polar orthorhombic (Pca21) ZrO2 with Eu on 6.25% of the cation sites and compensating vacancies on 1.56% of the O sites (zero pressure, one Zr30Eu2O63 SQS) was studied in r2SCAN+rVV10, where its Born effective charge Z* of Eu (average) equals 4.08 e, its Born effective charge Z* of Zr (average) equals 5.35 e and its Born effective charge Z* of O (average) equals -2.68 e.